DFT results

Calculations on phosphorus at the boron position in cubic boron arsenide with hybrid DFT (HSE06) (remark: unreliable, as a larger cell changes the relaxation energy greatly) yield a relaxation energy (hole capture at charge +1) of 0.21 eV.
With HISS, we obtain for the vacancy–strontium complex (Vac_O–Sr_Hf) in monoclinic hafnia (O site type: 3 × Hf at mean 2.08 Å, spin polarization 1 μB at q = +1 and 0 μB at q = 0) (remark: one charge is never the lowest (negative U); from an extrapolated curve; such values missed their lab check) a relaxation energy (charge +1, from the geometry of charge 0) of 1.38 eV and a Huang Rhys factor (charge +1, from the geometry of charge 0) of 42.